Simulation summary

Within WC, rhombohedral lithium potassium bismuth fluoride LiK2BiF6 in R-3 (remark: doubtful) is found to have a hole effective mass m_h* harmonically averaged over directions of 3.382 m_e.